AgInHfS$_{4}$ [#74]; LDA; calculated largest energy gap near the Fermi level: 0.514 eV; calculated HOMO-LUMO energy gap ΔE$_{HL}$: 0.514 eV
In2Te3 [P1], Al substituting for In (4-fold site), 1 in 14; r²SCAN+D3(BJ) (remark: doubtful: the cells may differ in a second way, such as a distortion that only some of them made, so their differences needn't come from the stated change); calculated largest energy gap near the Fermi level: 0.771 eV; calculated HOMO-LUMO energy gap ΔE$_{HL}$: 0.771 eV [observed: undoped In2Te3 (sphalerite, F-43m): band gap 1.04 eV]
AgBO2 [C2/m]; HSE06; calculated largest energy gap near the Fermi level: 3.245 eV; calculated HOMO-LUMO energy gap ΔE$_{HL}$: 3.245 eV
Ca$_{3}$MgO$_{4}$ [#123], neutral point defect Mg$_{Ca}$ (site 2 of 2), 32 atoms/cell; LDA; calculated largest energy gap near the Fermi level: 3.697 eV; calculated HOMO-LUMO energy gap ΔE$_{HL}$: 3.697 eV
CuAgSr2As2 [P-6m2], point defect Se(As) (next to 3 Ag), 1 out of 24; HSE06; calculated largest energy gap near the Fermi level: 0.538 eV; calculated HOMO-LUMO energy gap ΔE$_{HL}$: 0.000 eV
CsMnCrF6 [P312]; HSE06; calculated largest energy gap near the Fermi level: 4.866 eV; calculated HOMO-LUMO energy gap ΔE$_{HL}$: 4.866 eV; maximum local spin moment: 4.647 μ_B
In$_{2}$SeS [#187], point defect P$_{Se}$, P doping level: 12.5%; HSE06; calculated largest energy gap near the Fermi level: 0.640 eV; maximum local spin moment: 0.203 μ_B
MgPbSSe [#10], point defect Te$_{Se}$, 1/8 substitution; HISS; calculated largest energy gap near the Fermi level: 1.510 eV; calculated HOMO-LUMO energy gap ΔE$_{HL}$: 1.510 eV
CaInCl$_{3}$ [#63], point defect Zn$_{In}$, 1/6 substitution; DD-RSH-CAM; calculated largest energy gap near the Fermi level: 3.019 eV; calculated HOMO-LUMO energy gap ΔE$_{HL}$: 3.019 eV; cell spin magnetic moment: 1 μ_B; maximum local spin moment: 0.390 μ_B
rhombohedral KNbO$_{3}$, point defect As$_{O}$, 1/21 substitution; r²SCAN; calculated largest energy gap near the Fermi level: 0.733 eV; calculated HOMO-LUMO energy gap ΔE$_{HL}$: 0.733 eV
MgV$_{2}$O$_{6}$ [#12], neutral point defect v$_{Mg}$, 54 atoms/cell; HSE06; calculated largest energy gap near the Fermi level: 2.491 eV; calculated HOMO-LUMO energy gap ΔE$_{HL}$: 0.435 eV; cell spin magnetic moment: 2 μ_B; maximum local spin moment: 0.616 μ_B
InAl$_{2}$P$_{2}$As [#186], point defect S$_{As}$, 1/8 substitution; PBEsol; calculated largest energy gap near the Fermi level: 0.345 eV; calculated HOMO-LUMO energy gap ΔE$_{HL}$: 0.000 eV